Calculations on cubic perovskite PZO with revPBE yield a calculated energy gap of 2.35 eV. Calculations on monoclinic Mn-Fe-Ni compound MnFe₄Ni₁₁ (Cm) (+2.4% biaxial strain in the (010) plane) with AM05 yield a calculated energy gap of 0.00 eV. With PBEsol, we obtain for an isolated sheet of ZnBiSbTe₄ a calculated energy gap of 0.35 eV. Calculations on tetragonal yttrium tantalate (YTaO₄) (P4̄m2) (at 7.5 GPa) with GW (G0W0@PBE) yield a calculated energy gap of 3.66 eV. As measured, YTaO4 (phase not stated) at ambient pressure has an optical gap of 5.1 eV (absorbance spectrum). Calculations on hexagonal Ni-Ag-Sn-Al compound NiAgSn₂Al₂ (P6̄m2) with PBEsol yield a calculated energy gap of 0.00 eV. With PBE+D4, we obtain for cubic perovskite LAO (+3% uniaxial strain along [110], other dimensions held) a calculated energy gap of 3.27 eV. In the lab, unstrained LaAlO3 (amorphous) shows a band gap of 5.6 eV. Calculations on tetragonal tantalum dioxybromide (TaO₂Br) (P4/mmm) with revPBE yield a calculated energy gap of 1.35 eV. Calculations on hexagonal Zn₄As₂Se (P6̄m2) with HSE03 yield a calculated energy gap of 0.00 eV. With r2SCAN+rVV10, we obtain for tetragonal strontium titanium niobium oxide (Sr₂TiNbO₆) (I4/m) (+1.5% biaxial strain in the (001) plane) a calculated energy gap of 0.00 eV. Calculations on monoclinic platinum palladium selenide (PtPdSe₄) (P2₁/c) with PBEsol (remark: doubtful: the gap is so narrow that the bands may be crossed or inverted) yield a calculated energy gap of 0.11 eV. Calculations on monoclinic Zn₄TeSSe₂ (Pm) with HSE06@PBE yield a calculated energy gap of 1.63 eV. Calculations on Al3BN4 (P3m1) with PBE yield a calculated energy gap of 4.13 eV. With PBE0@PBE, we obtain for monoclinic niobium(V) oxide (Nb₂O₅) (P2₁/m) a calculated energy gap of 5.28 eV. In the lab, Nb2O5 (phase not stated) shows a band gap of 3.4 eV (approximate). With HSE06@PBE, we obtain for a sheet of Bi2Sb4Te9 (+1% biaxial strain in its plane) a calculated energy gap of 0.99 eV. With PBEsol, we obtain for rhombohedral Pb-Sn compound PbSn (R3̄m) (started as CuPt type) a calculated energy gap of 0.00 eV. With LAK, we obtain for rhombohedral SnGe₂N₄ (R3m) a calculated energy gap of 1.44 eV. With PBEsol+D3(BJ), we obtain for orthorhombic lithium silver fluoride (Li₃Ag₂F₅) (Immm) (+1.6% biaxial strain in the (001) plane) a calculated energy gap of 0.94 eV. Calculations on rhombohedral molybdenum niobium tungsten carbide (Mo₂NbW₂C₅) (R3̄m) (at 10 GPa) with PBE yield a calculated energy gap of 0.00 eV. Calculations on cubic strontium hafnate (Pm3̄m) with HSE06 yield a calculated energy gap of 5.31 eV. Measurements on SrHfO3 (Pm-3m) find a band gap of 6.1 eV (cubic perovskite). Calculations on rhombohedral Mg₂TiGeO₆ (R3) with HSE06 yield a calculated energy gap of 5.09 eV. Calculations on tetragonal Rh-Pt-Pb compound RhPtPb₄ (I422) with PBE yield a calculated energy gap of 0.00 eV. Calculations on Al4Te2SeS (P3m1) with PBEsol0 yield a calculated energy gap of 2.25 eV. With PBE, we obtain for cubic tin strontium titanium oxide (SnSrTi₂O₆) (Fm3̄m) a calculated energy gap of 1.46 eV. Calculations on rhombohedral zirconium tungsten titanium carbide (ZrW₃TiC₅) (R3m) (-2.4% biaxial strain in the (0001) plane) with PBE yield a calculated energy gap of 0.00 eV.